DFT results

PBEsol gives LuNbO4 [P21] a mean Lu-site bond distance (CN = 7) of 2.250 Å.